Calculations on CoCd3Zn4Sn8Sb16 in I-4 with r2SCAN+rVV10 yield a calculated energy gap of 0.35 eV.

With r2SCAN, we obtain for KAlSi3O8 in P-1 a calculated energy gap of 5.69 eV.

With HSE06, we obtain for MgIn2N2 in R-3m a calculated energy gap of 1.10 eV.

Calculations on Hg5SeS4 in P3m1 with HSE06 yield a calculated energy gap of 0.08 eV.

With GW (G0W0 from r2SCAN), we obtain for wolframite-type scandium tantalate (start: r²SCAN) a calculated energy gap of 6.32 eV.

Calculations on SnGeS2 in Pmc21 with HSE06 yield a calculated energy gap of 1.30 eV.

With HSE06, we obtain for minrecordite CaZn(CO3)2 a calculated energy gap of 6.21 eV.

With HSE06, we obtain for Ca4N2S in Pnma a calculated energy gap of 3.01 eV.

With HSE06, we obtain for Na8Tl7Ni8ScF48 in P312 a calculated energy gap of 4.05 eV.

With evGW0, we obtain for Ba2Si5N8 in Pmn21 a calculated energy gap of 4.85 eV. As measured, Ba2Si5N8 (Pmn21) has an optical gap of 4.0 eV (approximate, reflection spectra).

Calculations on NdSI in R-3m with r2SCAN+rVV10 (remark: 4f levels left out) yield a calculated energy gap of 2.68 eV.

Calculations on BaMg2P2 in P-3m1 with r2SCAN+rVV10 yield a calculated energy gap of 1.44 eV.

Calculations on ScCrGe2 in Pbam with r2SCAN yield a calculated energy gap of 0.00 eV.

Calculations on Hf8TaTe7Se32 in C2/m with HSE06 yield a calculated energy gap of 0.43 eV.

With r2SCAN, we obtain for Pd5CdSe in P4/mmm a calculated energy gap of 0.00 eV.

Calculations on Mg2IrSi in P63/mmc with r2SCAN yield a calculated energy gap of 0.00 eV.

With HSE06, we obtain for Ga8Te12Se3 in C2/c a calculated energy gap of 1.19 eV.

Calculations on CuIn3Al8Sb12 in P1 with HSE06 yield a calculated energy gap of 0.00 eV.

With HSE06+D3, we obtain for CdGa2SnAs4 in I-42m a calculated energy gap of 0.80 eV.

Calculations on thallium carbodiimide in P-1 with r2SCAN+rVV10 yield a calculated energy gap of 1.77 eV.

With HSEsol, we obtain for PbMg7Cd24Te32 in Fmm2 a calculated energy gap of 1.29 eV.

Calculations on Sr2La2O5 in Cmce with HSE06 yield a calculated energy gap of 4.95 eV.

Calculations on Zr2TiO6 in P42/mnm with G0W0 with spin-orbit coupling yield a calculated energy gap of 4.47 eV.

Calculations on Rb2HgO2 in I4/mmm with DD-r2SCANH with spin-orbit coupling yield a calculated energy gap of 5.03 eV.